Computed values

compound & symmetry & functional & cell volume per atom [Å^3/atom] \\
\hline
tetragonal Sc$_5$GaN$_6$ & P4/mmm, No. 123 & PET-OMAD-S (machine-learned potential) & 10.9 \\